r²SCAN run on Sn2CuNiCo in P3m1, no. 156, +1% biaxial strain in the (11-20) plane finished: average DOS within approximately ±0.2 eV of the Fermi level = 0.557 states/eV per atom, energy relative to the unstrained structure = 2.196 meV/atom, mean in-plane stress σ_∥ (positive = tensile) = 2.196 GPa
HSE06 run on Zn2Cd2Se3Te in R3m, no. 160 finished: theoretical lowest direct bandgap = 1.330 eV, directional harmonic mean hole mass ⟨1/m_h*⟩⁻¹ = 0.290 m₀
r2SCAN+D3(BJ)-ATM run on Zn2OS in Cm, no. 8 finished: formation energy per atom = -1.26 eV per atom
MACE-MPA-0 (machine-learned potential) run on La2BaO2 in I4/mmm, no. 139 finished: lowest zone-centre optic mode frequency (negative when imaginary) = 38.70 1/cm
optB88-vdW run on SnGe2SiS8 in P-4 finished: volume = 24.3 Å³/atom
WC run on BeRb2Cs2As2 in R-3m, no. 166 finished: formation energy per atom = -0.40 eV per atom
GGA-PBEsol run on CoYLa in Immm, no. 71, -0.8% uniaxial strain along [100] finished: theoretical bandgap = 0.00 eV
PET-OMat-S (machine-learned potential) run on WNb5 in Cmmm, no. 65 finished: lowest zone-centre optic mode frequency (negative when imaginary) = 105.5 1/cm